First-principles data

Q: What does DFT-HSE06 give for Si substituting for O (5-fold site) in Cd2SnO4 (space group Pbam) (1 in 16) (remark: doubtful: it includes the strain energy of another functional's geometry)?
A: The substitution energy is 7.1 eV.